r²SCAN molecular dynamics gives one impact of a neutral 25 eV Ar atom on clean Si(100)-p(2×2) (buckled dimers) + 13.5 Cl/nm² (incidence along the surface normal, impact parameter 1.76 Å with respect to Cl at 2.7 Å depth and 1.50 Å with respect to Si at 7.7 Å depth, surface temperature 0 K, depth counted downward from the top host atom) (remark: one trajectory, not a mean) a potential energy change at 38.3 fs of 3.25 eV, a potential energy change at 44.9 fs of 4.79 eV, a potential energy change at 108.5 fs of 13.88 eV, a potential energy change at 257.7 fs of 9.81 eV, a potential energy change at 452.7 fs of 9.64 eV and a potential energy change at 725.7 fs of 6.22 eV.